Simulation summary

compound & symmetry & system & functional & remark & core-level Ge 2p binding-energy shift (relative to the perfect crystal) [eV] \\
\hline
diamond-cubic Ge & Fd-3m, no. 227 & sulfur substitutional, at the measured lattice, charge 0, atom: Ge with 1 S at 2.38 Å and 3 Ge at 2.45 to 2.47 Å, 2.4 Å from the defect & PBEsol ΔSCF on r2SCAN geometries & such values missed their lab check; one k-point can split like atoms by about 0.3 eV; less sure, as charge may have moved towards the hole; r2SCAN's shift here is over 25% off that measured for like bonds & 0.41 \\